DFT results

[r2SCAN+rVV10] bare (110)-oriented tungsten surface, Cl atom (bonded to 3 W of the surface; one of 3 alike) of reacted Si2Cl6 (split into ClSi (on W), Cl2Si (on W) and 3 × Cl (on W)), coverage 0.88 per nm² (remark: other products may be lower): shortest bond length Cl-W (to the surface) = 2.48 Å, longest bond length Cl-W (to the surface) = 2.58 Å, height above the adsorbate-free surface's top heavy atom = 1.9 Å